{"formula": "NiB", "sg": "#63", "case": "C on the B site, doped with 25% carbon", "xc": "MS1", "electronic DOS in a window of about ±0.4 eV centered on the Fermi energy [states/eV per atom]": 0.376}
{"formula": "Ru2AlSi(110) surface", "sg": "#123", "case": "film thickness 4.1 Å", "xc": "HSE06", "electronic DOS in a window of about ±0.2 eV centered on the Fermi energy [states/eV per atom]": 0.351}
{"formula": "rock-salt TiN", "sg": "Fm-3m", "case": "Sb substituting for Ti, 1 in 27", "xc": "r2SCAN", "remark": "doubtful: two programs disagree under PBEsol", "energy of substitution [eV]": 8.0}
{"formula": "ZrNbRu2", "sg": "#123", "case": "neutral Nb on the Ru site, 32-atom supercell, elemental reference states", "xc": "rMS-RPBEl", "remark": "doubtful: it includes the strain energy of another functional's geometry", "E_f [eV]": -0.1}